First-principles data

[HSE06-D3(BJ)//r2SCAN+rVV10 with a CCSD(T) cluster correction] a-SiO2 with 4.1 Si-CH3 groups/nm², etch step (*O)3Si(CH3) + HF(g) → (*O)2SiF(CH3) + *OH (HF breaking the Si-O back bond), at the Si that starts bonded to O at 1.62, O at 1.64, O at 1.67 and C at 1.85 Å, whose 1.62 Å bond breaks, 1.45 nm² cell (remark: not checked against measurements; one patch of a glass that a learned potential made; one site of one small amorphous model): adsorption energy ΔE_ads of the unreacted species (more negative = more strongly bound) = -0.35 eV
[HSE06-D3(BJ)//r2SCAN+rVV10 with a CCSD(T) cluster correction] Si(100)-(2×1), with one H on each dimer atom, etch step (*Si)2(*SiH)SiCl + Cl2(g) → (*Si)2SiCl2 + *SiHCl (Cl2 breaking the Si-Si dimer bond), 1.18 nm² cell (remark: not checked against measurements): adsorption energy E_ads prior to reaction, with negative values for exothermic adsorption = -0.29 eV, reaction energy ΔEr from the isolated reactants to the product = -3.46 eV
[rev-vdW-DF2//r2SCAN+rVV10] non-crystalline Si3N4 with surface concentrations [NH2] = 4.3 nm⁻² and [NH] = 4.3 nm⁻², etch step (*N)3SiF + HF(g) → (*N)2SiF2 + *NH (HF breaking the Si-N back bond), at the Si that starts bonded to F at 1.61, N at 1.74, N at 1.74 and N at 1.75 Å, whose 1.75 Å bond breaks, 1.16 nm² cell (remark: not checked against measurements; one patch of a glass that a learned potential made; one site of one small amorphous model; the surface is metastable, as it has a lower form): adsorption energy ΔE_ads of the unreacted species (more negative = more strongly bound) = -0.63 eV, net energy change from non-interacting reactants to product at the preferred site among those tested = -1.03 eV
[r2SCAN+rVV10] Si0.5Ge0.5(100)-(2×1), with one F on each dimer atom, etch step F2(g) → F (on its neighbour Si and a further Si) + F (on its neighbour Si), with the surface's Si-Si parted (the first reaction of F2 near the Ge-Si dimer bond of (*Si)2(*SiF)GeF), at a site where one Ge atom starts bonded to F at 1.74, Si at 2.40, Si at 2.41, Si at 2.46 Å, 1.22 nm² cell (remark: not checked against measurements; one random arrangement of the alloy): adsorption energy E_ads prior to reaction, with negative values for exothermic adsorption = -0.21 eV, reaction energy ΔEr from the isolated reactants to the product = -6.38 eV
[r2SCAN+rVV10] hydroxylated monoclinic HfO2(001) with 7.6 bridging OH/nm², reaction O-H* + SiMe3(NMe2) → O-SiMe3* + HNMe2 (first ligand exchange), 1.06 nm² cell (remark: not checked against measurements): E_ads of the unreacted molecule (negative = bound) = -0.96 eV, energy of reaction between isolated reactants and isolated products = -1.07 eV, energy of the adsorbed products relative to the separated reactants, before desorption = -1.49 eV, product desorption energy = 0.42 eV